DFT results

optB88-vdW//rev-vdW-DF2 run on reaction Rh(Me-amd)(CO)2* → Rh(Me-amd)(CO)* + CO* on Rh(111) precovered with 10.2 Si per nm², 1.57 nm² cell, Me-amd: N,N'-dimethylacetamidinate (remark: the same calculation in rev-vdW-DF2 missed its lab check on clean surfaces' barriers; the barrier may be too high, as the path starts above the reactants' lowest state) finished: energy of the transition state relative to the gas-phase reactant = -2.52 eV
RPBE//rev-vdW-DF2 run on CH3OH* dissociation to CH2OH* + H* on O/Ir(111) with 9.7 O atoms/nm², 1.03 nm² cell (remark: the barrier may be too high, as the path starts above the reactants' lowest state; the layer rearranges into a higher form than its reference, and a lower one may exist; the search may have missed a lower arrangement of the layer) finished: energy of the transition state relative to the gas-phase reactant = 1.53 eV, energy of the transition state less that on the clean surface, both relative to the gas = 0.83 eV
RPBE//rev-vdW-DF2 run on the reaction MoCp(CO)2(NO)* → MoCp(CO)(NO)* + CO* on Mo(110) precovered with 9.1 CO per nm², 1.75 nm² cell (remark: the barrier may be too high, as the path starts above the reactants' lowest state; any barrier to entering the layer is left out) finished: energy of the transition state relative to the gas-phase reactant = 0.31 eV
rev-vdW-DF2 run on the reaction Ru(EtCp)(dmpd)* → Ru(CH3C(CH)CHC(CH2)CH3)(EtCp)* + H* on Ru(10-15) precovered with 5.9 CO per nm², 1.69 nm² cell, dmpd: 2,4-dimethylpentadienyl (remark: this method missed its lab check on clean surfaces' barriers; the barrier may be too high, as the path starts above the reactants' lowest state; any barrier to entering the layer is left out) finished: energy of the transition state relative to the gas-phase reactant = -3.39 eV